## Nb₃N₅ in Cmcm, orthorhombic
DFT-HSE06 results
calculated least direct gap: 1.97 eV

## Sr2AlHO3 in I4mm
DFT-r2SCAN results
magnetic moment: 0.00 μB per atom

## langbeinite K₂Mg₂(SO₄)₃
DFT-r2SCAN results
formation energy: -2.12 eV per atom

## NaBF₄ in P6₂22, hexagonal
r2SCAN+rVV10 results
lowest optical vibration at Γ: 16 cm⁻¹
highest vibration at Γ, with the longitudinal shift: 1178 cm⁻¹

## Tc₆RuRh in P6̄m2, hexagonal
PBEsol with the coupling to phonons results
Sommerfeld coefficient γ: 28.89 mJ/(mol K²)

## ZrIBr in P6̄m2, hexagonal
DFT-HSE06 results
calculated least direct gap: 1.46 eV

## Hf3N2S in P63/mmc
r2SCAN+rVV10, from the optical spectrum results
plasma energy of the free electrons: 3.36 eV

## MnNiAsP in P3m1, trigonal
DFT-r2SCAN results
magnetic moment: 0.00 μB per atom

## TlIn(BO3)2 in R-3
DFT-HSE06 results
calculated band gap: 3.28 eV

## SbBr₃ in R3c, rhombohedral
r2SCAN+D3 results
electron effective mass: 0.85 electron masses

## NaCuSe in P4/nmm
a learned potential, Reuss's bound at 300 K, on a structure that the potential relaxed and DFT didn't results
Reuss bulk modulus at 300 K by a learned potential: 41.3 GPa

## perovskite TlMnF₃
DFT-r2SCAN results
density-of-states mass of the electrons: 1.13 mₑ
electron mass in the lightest direction: 0.49 mₑ
electron mass in the heaviest direction: 0.49 mₑ
electrons' distance to the next band at their edge: 1.39 eV
density-of-states mass of the holes: 32.93 mₑ
hole mass in the lightest direction: 9.19 mₑ

## orthorhombic SrUO₄
DFT-r2SCAN results
volume: 14.9 Å³ per atom

## Th₆Pd₅Au₃ in R3, rhombohedral
DFT-PBE results
density: 12.60 g/cm³
energy above competing phases: 4 meV/atom
cohesive energy: 5.44 eV/atom
states at Fermi level: 0.85 per eV per atom

## Li₃NdBi₂ in P3̄m1, trigonal
r2SCAN+rVV10 results
remark: 4f moments left out
magnetic moment: 0.00 μB per atom

## NaAgBr2 in P4/mmm
r2SCAN+rVV10 results
electron effective mass: 0.26 electron masses